Simulation summary

formula  space group  theory  result
Ag3Zn3In  P63/m, No. 176  MACE-MPA-0 (machine-learned potential)  bulk modulus K 75 GPa
Cu2ZnTiS4  Pmn21, No. 31  hybrid DFT (HSE06)  a 7.569 angstrom; b-axis length 6.515 angstrom; unit-cell parameter c 6.235 angstrom; mass density 3.981 g/cm3; nearest-neighbor distance averaged over all atoms 2.292 angstrom; average nearest-neighbor distance around Ti (CN = 4) 2.275 angstrom